First-principles data

Q: What does r²SCAN+D4 give for α-rhombohedral B (biaxially strained by -1.2% in the (0001) plane)?
A: The lowest optical phonon at the zone centre (negative if imaginary) is 493.8 cm⁻¹, the mean electronic relative permittivity is 9.071 and the long-wavelength refractive index (mean over directions) is 3.012.
As measured, unstrained B (beta-rhombohedral, R-3m) has an electronic permittivity of 8.4 (polycrystal, short-wavelength side of the 21 um absorption band). As measured, unstrained B (phase not stated) has a refractive index of 3.4.